Simulation summary

- Al-on-Ru point defect in the 52.2° asymmetric (3 -4 0)//(2 -11 10) Σ75 grain boundary of RuAl (CsCl structure), lowest arrangement found, 1.5 antisite atoms per nm²: LAK + Landauer transport (remark: the same calculation in r2SCAN missed its lab check on pure metals' clean boundaries; includes any change in the boundary's own structure) specific resistance added to the clean boundary's 0.219 fΩ m²
- interstitial O at the asymmetric 48.9° grain boundary (1 -4 0)/(-10 -2 7) (Σ51) in bcc Mo, site ranked 10 of 121 from the most stable by a learned potential, 0.81 solute atoms per nm²: LAK + Landauer transport (remark: the same calculation in r2SCAN missed its lab check on pure metals' clean boundaries; the solute changed the boundary's structure) specific resistance added to the clean boundary's 0.017 fΩ m², specific resistance 1.08 fΩ m², mean electron reflection probability (incident from the (1 -4 0) grain) 56.9 %, mean electron reflection probability (incident from the (-10 -2 7) grain) 54.8 %, Landauer conductance per area 0.5158 ×10¹⁵ S/m²
- C at the symmetric tilt GB in hcp Ru with boundary plane (20-21) and tilt axis [1-210], interstitial, 1.39 solute atoms per nm²: PBEsol + Landauer transport (remark: the same calculation in r2SCAN missed its lab check on pure metals' clean boundaries; may not be converged) specific resistance added to the clean boundary's -0.036 fΩ m², specific resistance 0.436 fΩ m², mean electron reflection probability 39.5 %, Landauer conductance per area 0.9043 ×10¹⁵ S/m²
- Ru at the Σ5 (210)[001] symmetric tilt grain boundary in fcc Cu, substituting for Cu, 3.5 solute atoms per nm²: r²SCAN + Landauer transport (remark: this method missed its lab check on pure metals' clean boundaries; what a magnetic solute adds depends strongly on the functional; the functionals differ on the solute's moment; may not be converged) specific resistance added to the clean boundary's 0.339 fΩ m², specific resistance 0.480 fΩ m², mean electron reflection probability 35.7 %, Landauer conductance per area 0.7437 ×10¹⁵ S/m²
- H-doped Σ5 (001) twist grain boundary of fcc Rh, interstitial, 1.38 solute atoms per nm²: r²SCAN + Landauer transport (remark: this method missed its lab check on pure metals' clean boundaries; may not be converged) specific resistance added to the clean boundary's 0.010 fΩ m², specific resistance 0.408 fΩ m², mean electron reflection probability 49.3 %, Landauer conductance per area 1.207 ×10¹⁵ S/m²